First-principles data

Q: What does r2SCAN+rVV10//rev-vdW-DF2 give for the decomposition of surface-bound SiF2 to surface-bound SiF and F on Mo(110) with 14.3 coadsorbed Si atoms per nm² (surface cell area 1.12 nm²) (remark: the same calculation in rev-vdW-DF2 missed its lab check on clean surfaces' barriers; the saddle has no imaginary mode on a rigid slab)?
A: The activation energy from the adsorbed reactant is 0.76 eV, the E_TS − E(separately adsorbed products) is 0.80 eV, the TS energy vs. gas-phase reactant is -1.36 eV and the TS energy shift, covered minus clean surface, gas-referenced is 1.18 eV.

Q: What does optB88-vdW//rev-vdW-DF2 give for the bond scission of adsorbed CH2CHC(O)CHCHCHCH that gives CH2CHC(O)CHCHCHC* and H* on nickel (111) (remark: the same calculation in rev-vdW-DF2 missed its lab check; close to its periodic image, so may depend on the cell's size)?
A: The activation energy from the adsorbed reactant is 0.63 eV.

Q: What does RPBE//rev-vdW-DF2 give for the reaction AlCpI2* → AlI2* + (Cp)* on Al/Rh-terminated RhAl(110) (remark: close to its periodic image, so may depend on the cell's size; the barrier may be far too high, as the path may not begin at the reactant's lowest pose; only an estimate, as no saddle converged)?
A: The activation energy from the adsorbed reactant is 1.10 eV and the TS energy vs. gas-phase reactant is 0.12 eV.

Task: estimate the RPBE//rev-vdW-DF2 result for the reaction SiHF3* → SiF3* + H* on Si-terminated CoSi2(111) (remark: DFT didn't follow the whole path).
Answer: activation energy from the adsorbed reactant 0.70 eV and TS energy vs. gas-phase reactant 0.79 eV

Task: estimate the optB88-vdW//rev-vdW-DF2 result for the reaction CH2C(O)CHC(C)O* → CH2C(O)CHCO* + C* on Ru(10-11) (remark: the same calculation in rev-vdW-DF2 missed its lab check).
Answer: activation energy from the adsorbed reactant 1.37 eV

Q: What does r2SCAN+rVV10//rev-vdW-DF2 give for the bond scission of adsorbed CH3CNCH3 that gives CH3NCCH2* and H* on copper (111) (remark: the same calculation in rev-vdW-DF2 missed its lab check)?
A: The activation energy from the adsorbed reactant is 1.44 eV.

Q: What does optB88-vdW//rev-vdW-DF2 give for the bond scission of adsorbed CH2N that gives CH2* and N* on iridium (111) (remark: the same calculation in rev-vdW-DF2 missed its lab check)?
A: The activation energy from the adsorbed reactant is 1.56 eV.

Task: estimate the rev-vdW-DF2 result for the splitting of adsorbed RhF into rhodium and fluorine adatoms on the (111) face of rhodium already covered with 4.0 iodine atoms per square nanometer (surface cell area 1.01 nm²) (remark: this method missed its lab check on clean surfaces' barriers; the saddle has no imaginary mode on a rigid slab).
Answer: activation energy from the adsorbed reactant 0.45 eV, E_TS − E(separately adsorbed products) 0.27 eV and TS energy shift, covered minus clean surface, gas-referenced -0.22 eV

Task: estimate the r2SCAN+rVV10//rev-vdW-DF2 result for the reaction AlH(N(CH3)2)2* → AlH(N(CH3)2)* + N(CH3)2* on Al-terminated θ-CuAl2(001) (remark: the same calculation in rev-vdW-DF2 missed its lab check).
Answer: activation energy from the adsorbed reactant 0.65 eV and TS energy vs. gas-phase reactant -2.30 eV

Task: estimate the RPBE//rev-vdW-DF2 result for the reaction CH* → C* + H* on Si-terminated C54-TiSi2(111).
Answer: activation energy from the adsorbed reactant 1.23 eV

Task: estimate the r2SCAN+rVV10//rev-vdW-DF2 result for the reaction CH3C(CH3)CH3* → CH3CCH3* + CH3* on N/Ti-terminated TiN(100) (remark: the same calculation in rev-vdW-DF2 missed its lab check).
Answer: activation energy from the adsorbed reactant 2.15 eV

Q: What does rev-vdW-DF2 give for CH3CCH2* → CH2CCH2* + H* on the Si-terminated NiSi2(111) surface (remark: this method missed its lab check)?
A: The activation energy from the adsorbed reactant is 0.97 eV.

Task: estimate the optB88-vdW//rev-vdW-DF2 result for the reaction Mo(NH)(OH)Cl* → Mo(NH)(OH)* + Cl* on Mo/N-terminated β-Mo2N(001) (remark: the same calculation in rev-vdW-DF2 missed its lab check).
Answer: activation energy from the adsorbed reactant 0.09 eV

Q: What does rev-vdW-DF2 give for the reaction AlI* → Al* + I* on Al-terminated γ-TiAl(110) (remark: this method missed its lab check)?
A: The activation energy from the adsorbed reactant is 0.77 eV and the TS energy vs. gas-phase reactant is -1.70 eV.

Q: What does r2SCAN+rVV10//rev-vdW-DF2 give for the reaction SiI3N(CH3)2* → SiI2N(CH3)2* + I* on Si-terminated tetragonal WSi2(112) (remark: the same calculation in rev-vdW-DF2 missed its lab check)?
A: The activation energy from the adsorbed reactant is 0.36 eV and the TS energy vs. gas-phase reactant is -0.89 eV.

Task: estimate the optB88-vdW//rev-vdW-DF2 result for the elementary step NH* → H* + N* on the Ru/Si-terminated (110) surface of RuSi in the CsCl structure (remark: the same calculation in rev-vdW-DF2 missed its lab check).
Answer: activation energy from the adsorbed reactant 1.42 eV